Relaxed structures from a DFT study of Si on B's site next to a vacancy of N in BN (F-43m)

They can include metastable forms, forms that only their symmetry keeps from distorting, and reference structures, such as a clean host or a free molecule. Many lattices were held, and may come from another functional. Learned potentials proposed many of the starting structures, and made any amorphous part.

A supercell with the defect (107 B, 107 N and 1 Si atoms, net moment 2 μB), relaxed in HSE06:
215
Lattice="0 10.8294 0 -10.8294 0 0 0 0 10.8294" pbc="T T T"
B -7.206 0.006 0.006
B -8.99 1.827 0.006
B -7.209 3.62 0.001
B -9.024 5.414 0.003
B -5.415 5.415 0.002
B -7.225 7.225 0.011
B -3.62 7.209 0.001
B -0.006 7.206 0.006
B -5.414 9.024 0.003
B -1.828 8.99 0.006
B -9.001 9.001 0.118
N -9.845 0.905 0.904
N -6.308 0.906 0.906
N -2.689 0.888 0.887
N -8.103 2.724 0.906
N -4.503 2.703 0.9
N -0.888 2.689 0.887
N -9.924 4.51 0.902
N -6.31 4.515 0.904
N -2.703 4.503 0.9
N -8.12 6.313 0.909
N -4.515 6.31 0.904
N -0.906 6.308 0.906
N -9.927 8.086 0.94
N -6.313 8.12 0.909
N -2.724 8.103 0.906
N -0.905 9.845 0.905
N -8.086 9.927 0.94
N -4.51 9.925 0.902
B -8.99 0.006 1.827
B -5.406 -0.001 1.807
B -10.809 1.781 1.781
B -7.208 1.81 1.81
B -3.596 1.796 1.796
B -9.017 3.612 1.807
B -5.407 3.608 1.805
B -1.796 3.596 1.796
B -7.215 5.413 1.81
B -3.608 5.407 1.805
B 0.001 5.406 1.807
B -9.02 7.197 1.827
B -5.413 7.215 1.81
B -1.81 7.208 1.81
B -7.197 9.02 1.827
B -3.612 9.017 1.807
B -0.006 8.99 1.828
B -1.782 10.809 1.781
N -8.103 0.907 2.724
N -4.503 0.9 2.703
N -0.888 0.888 2.689
N -9.919 2.702 2.701
N -6.308 2.71 2.709
N -2.699 2.699 2.699
N -8.118 4.513 2.712
N -4.509 4.509 2.707
N -0.9 4.503 2.703
N -9.926 6.304 2.72
N -6.316 6.316 2.712
N -2.709 6.308 2.709
N -8.116 8.116 2.718
N -4.513 8.118 2.712
N -0.906 8.103 2.724
N -9.921 9.921 2.71
N -6.304 9.926 2.72
N -2.702 9.919 2.701
B -7.209 0.002 3.62
B -9.017 1.807 3.612
B -5.407 1.805 3.608
B -1.796 1.796 3.596
B -10.825 3.604 3.604
B -7.215 3.612 3.612
B -3.605 3.605 3.605
B -9.023 5.411 3.618
B -5.413 5.413 3.612
B -1.805 5.407 3.608
B -7.218 7.218 3.62
B -3.612 7.215 3.612
B -0.002 7.209 3.62
B -9.022 9.022 3.616
B -5.411 9.023 3.618
B -1.807 9.017 3.612
B -10.823 10.823 3.604
B -3.604 10.825 3.604
N -9.924 0.903 4.51
N -6.31 0.905 4.515
N -2.703 0.9 4.503
N -8.118 2.712 4.513
N -4.509 2.707 4.508
N -0.9 2.703 4.503
N -9.926 4.512 4.512
N -6.316 4.515 4.514
N -2.707 4.509 4.508
N -8.123 6.319 4.52
N -4.515 6.316 4.514
N -0.905 6.31 4.515
N -9.928 8.12 4.517
N -6.319 8.123 4.52
N -2.712 8.118 4.513
N -8.12 9.928 4.517
N -4.512 9.926 4.512
N -0.903 9.925 4.51
B -9.024 0.003 5.414
B -5.415 0.002 5.415
B -1.808 -0.001 5.406
B -7.215 1.81 5.413
B -3.608 1.805 5.407
B 0.001 1.807 5.406
B -9.023 3.618 5.411
B -5.413 3.612 5.413
B -1.805 3.608 5.407
B -7.221 5.42 5.42
B -3.612 5.413 5.413
B -0.003 5.415 5.415
B -9.028 7.225 5.424
B -5.42 7.221 5.42
B -1.81 7.215 5.413
B -7.225 9.028 5.424
B -3.618 9.023 5.411
B -0.003 9.024 5.414
N -8.12 0.91 6.313
N -4.515 0.905 6.31
N -0.906 0.906 6.308
N -9.926 2.72 6.304
N -6.316 2.713 6.315
N -2.709 2.709 6.308
N -8.123 4.521 6.319
N -4.515 4.515 6.316
N -0.905 4.515 6.31
N -9.931 6.324 6.324
N -6.323 6.323 6.323
N -2.713 6.316 6.315
N -8.133 8.133 6.332
N -4.521 8.123 6.319
N -0.91 8.12 6.313
N -9.932 9.932 6.318
N -6.324 9.931 6.324
N -2.72 9.926 6.304
B -7.225 0.011 7.224
B -3.62 0.002 7.209
B -0.006 0.006 7.206
B -9.02 1.827 7.197
B -5.413 1.81 7.214
B -1.81 1.81 7.208
B -7.218 3.62 7.218
B -3.612 3.612 7.215
B -0.002 3.62 7.209
B -9.028 5.424 7.225
B -5.42 5.42 7.221
B -1.81 5.413 7.215
B -7.23 7.23 7.229
B -3.62 7.218 7.218
B -0.011 7.225 7.225
B -9.043 9.043 7.24
B -5.424 9.028 7.225
B -1.828 9.02 7.197
N -9.927 0.94 8.085
N -6.313 0.91 8.12
N -2.724 0.907 8.102
N -8.116 2.719 8.116
N -4.513 2.712 8.118
N -0.906 2.724 8.102
N -9.928 4.517 8.12
N -6.319 4.521 8.123
N -2.712 4.513 8.118
N -8.133 6.333 8.132
N -4.521 6.319 8.123
N -0.91 6.313 8.12
N -9.949 8.149 8.149
N -6.332 8.133 8.132
N -2.719 8.116 8.116
N -8.149 9.949 8.149
N -4.518 9.928 8.12
N -0.941 9.927 8.085
B -5.414 0.003 9.024
B -1.828 0.006 8.99
B -9.001 0.118 9
B -7.197 1.827 9.02
B -3.612 1.807 9.017
B -0.006 1.827 8.99
B -9.022 3.616 9.022
B -5.412 3.618 9.022
B -1.807 3.612 9.017
B -7.225 5.424 9.027
B -3.618 5.411 9.023
B -0.003 5.414 9.024
B -9.043 7.241 9.042
B -5.424 7.225 9.027
B -1.827 7.197 9.02
B -7.24 9.043 9.043
B -3.616 9.022 9.022
B -0.118 9.001 9
N -0.905 0.905 9.844
N -8.086 0.94 9.927
N -4.51 0.903 9.924
N -9.921 2.711 9.92
N -6.304 2.72 9.926
N -2.702 2.702 9.919
N -8.12 4.518 9.928
N -4.512 4.512 9.926
N -0.903 4.51 9.924
N -9.932 6.318 9.932
N -6.324 6.324 9.931
N -2.72 6.304 9.926
N -8.149 8.149 9.949
N -4.517 8.12 9.928
N -0.941 8.086 9.927
N -6.318 9.932 9.932
N -2.71 9.921 9.92
Si -10.512 10.512 10.512
B -5.406 1.807 10.828
B -1.782 1.782 10.809
B -10.824 3.604 10.823
B -3.604 3.604 10.825
B -1.808 5.406 10.828
B -3.604 10.823 10.823
